When a selenium-for-oxygen substitution in β-Ga2O3 (threefold-coordinated O site with two octahedral Ga neighbors, charge state +2, Se relaxed off-site, no free-carrier scattering, direction-averaged) is calculated with PBEsol (partly with r2SCAN force constants) + T-matrix and Boltzmann transport (remark: the same calculation in r2SCAN missed its lab check on dopants that give free carriers; the defect's scattering is probably a little low), the κ_L at 300 K with 1 × 10¹⁷ defects/cm³ is 17.0 W/m-K, the lattice thermal conductivity (LTC) with 1 × 10^18 defects/cm^3 at T = 300 K is 16.9 W/m-K, the lattice thermal conductivity at 300 K for a defect concentration of 1 × 10¹⁹ cm⁻³ is 16.1 W/m-K, the lattice thermal conductivity κ_L (300 K, 1e20 defects/cm³) is 11.8 W/m-K and the κ_L at 300 K with 1 × 10²¹ defects/cm³ is 5.55 W/m-K.